Computed values

Pt2Si (I4/mmm), Ga substituting for Pt, 12.5% Ga
functional: LDA (VWN)
electronic density of states near the Fermi level (within about 0.4 eV): 0.390 states/eV per atom

vanadium molybdenum carbide (VMoC) (P3m1)
functional: HSE12s
electronic density of states near the Fermi level (within about 0.4 eV): 0.406 states/eV per atom

intermetallic MnFe2Al (F-43m), neutral Va(Fe) defect (next to 4 Al and 4 Fe), 32 atoms per supercell
functional: DFT-PBEsol
remark: doubtful
electronic density of states near the Fermi level (within about 0.4 eV): 0.893 states/eV per atom
spin polarization near the Fermi level: 9.63 %
M_tot per cell: 13.89 Bohr magnetons
maximum local spin moment: 2.289 Bohr magnetons

Ga3B2P3Sb2 (R3m), Al(Ga) defect (next to 3 P), dopant: Al, 16.7%
functional: DFT-PBEsol
electronic density of states near the Fermi level (within about 0.4 eV): 0.147 states/eV per atom

intermetallic PtAu3 (C2/m), neutral Va(Pt) defect, 32 atoms per supercell
functional: DFT-PBEsol
electronic density of states near the Fermi level (within about 0.4 eV): 0.333 states/eV per atom

zirconium monosilicide (ZrSi) (C2/c)
functional: DFT-PBEsol
electronic density of states near the Fermi level (within about 0.4 eV): 0.342 states/eV per atom

NbMn2 Laves phase, neutral Va(Mn) defect (site 2 of 2), 36 atoms per supercell
functional: DFT-HSE06
electronic density of states near the Fermi level (within about 0.4 eV): 0.792 states/eV per atom

yttrium tantalum germanide (YTa2Ge2) (I4/mmm)
functional: DFT-PBEsol
remark: doubtful: it relaxed to a cell whose proportions differ from the given one's by over 8%
electronic density of states near the Fermi level (within about 0.4 eV): 0.317 states/eV per atom